DFT results

non-crystalline Si3N4 functionalized with NH2 at 4.3 groups/nm² and NH at 4.3 groups/nm², surface N atom (bonded to 3 Si, and to Hf of the adsorbate; 1.5 Å below the adsorbate-free surface's top heavy atom) beside intact adsorbed Hf(OMe)4, at a coverage of 0.86/nm² by PBEsol ΔSCF on r2SCAN+rVV10 geometries (remark: its lab check passed, but had no case like this; one small patch, and a learned potential made the glass; the surface is metastable, as it has a lower form) => N 1s XPS binding energy referred to the vacuum level of the surface before adsorption and calibrated to a single measured peak 401.78 eV, N 1s binding energy shift relative to the substrate peak 0.61 eV